Calculated properties

Pt(CH3)2(CO)2 + CH3CH2I + H2 thermal ALD of Pt on an Pt(111) substrate, reactants dosed in the order listed, doses: 10 Pa for 2 s then 100 Pa for 10 s then 100 Pa for 10 s, with 5 s purges | a mean-field microkinetic model on rev-vdW-DF2 (worse than guessing on published processes) (remark: this model missed its lab check; the model has no sink for the precursor's carbon, so any that stays limits growth; no sign that the precursor is stable; the precursor may go on decomposing, so the real window may end far lower; the film may be impure; by-products leave only because the model's crowding weakens their binding) | highest temperature of the ALD window (scanned from 50 to 400 °C): 175 °C